Calculated properties

surface-hydroxylated m-HfO2(-111) (2.3 OH_t and 2.3 OH_br per nm²), Cr atom (bonded to 6 C) of intact adsorbed Cr(CO)6, θ = 0.76 nm⁻² / HSE06 ΔSCF on r2SCAN+rVV10 geometries (remark: not checked against measurements; a bond of the surface opens; less sure for a transition metal in a compound) / ΔE_B(Cr 2p3/2) relative to Cr bound to 6 C in Cr(CO)6(g) -1.62 eV